Computed values

compound; symmetry; theory; strong optical absorption onset E_onset at 10 μm⁻¹ [eV]; reflectance (589 nm) [%]; RI at 589 nm; extinction coefficient k at 589 nm; RI at 193 nm; extinction coefficient k at 193 nm; observed
NaIO₃; Pmn2₁; HLE17; 3.126; 12.06; 2.064; 0.000; 1.525; 0.868; NaIO3 (orthorhombic, Pnma): refractive index = 1.58 (at 589 nm, least principal value)